Computed values

DFT-r2SCAN gives the (11-20) surface of KSmS2 (R-3m) (4.1 Å film) an electron affinity (EA) of 4.37 eV.
DFT-PBEsol predicts that a (110)-oriented Pb3SnS2Se2 surface (P4/mmm, tetragonal) (11.9 Å slab) has an electron affinity (EA) of 3.42 eV.
MS1 predicts that a (001)-oriented GeSi4 surface (I41/amd, tetragonal) (hydrogen-terminated film, 13.7 Å thick) has an electron affinity (EA) of 3.72 eV.
DFT-r2SCAN gives a (100)-oriented CaGeO3 perovskite surface (Pnma, orthorhombic) (5.3 Å slab) an electron affinity (EA) of 2.42 eV.